DFT results

We ran evGW0@r2SCAN on MgAl₄As₄Se (R3m) and found that its computed VBM–CBM gap is 2.2 eV.